Simulation summary

Task: estimate the HSE06 result for interstitial Ni in monoclinic HfO2 [P21/c] (charge +3, spin 1/2, about C1 symmetry, nucleus: Ni with 4 O at 1.83 Å and 2 Hf at 2.56 to 2.61 Å, part of the defect and with the most spin) (remark: transition-metal guests' couplings missed their lab check; much of the isotropic part may be the PAW potential's error; the orbital term is left out, and may be large).
Answer: A_iso(⁶¹Ni) -116 MHz